DFT results

When Sc2Rh4ZnAgB (space group I4mm, No. 107) is calculated with MACE-MPA-0 (machine-learned potential), the volume per atom is 14.9 Å³/atom. We ran rev-vdW-DF2 on the (001) surface of rock-salt ThC (space group Fm-3m) (10.6 Å film) (remark: doubtful: it includes the strain energy of another functional's geometry) and found that its surface energy per unit area is 1.12 J m⁻². We ran GGA-PBEsol on BaPtAl2 intermetallic (space group Cmcm, No. 63) and found that its average DOS within approximately ±0.2 eV of the Fermi level is 0.599 states/eV per atom, its G_Hill is 29.11 GPa, its E_Hill is 75.20 GPa, its Poisson's ratio from the Hill-averaged bulk and shear moduli is 0.292, its speed of sound (longitudinal, polycrystalline) is 3.822 km s⁻¹ and its transverse acoustic velocity v_T in polycrystalline form is 2.072 km s⁻¹. When a (110)-oriented surface of Zr2Ni2In intermetallic (space group Cmmm, No. 65) (11.3 Å thin film) is calculated with GGA-PBEsol, the work function φ is 3.71 eV.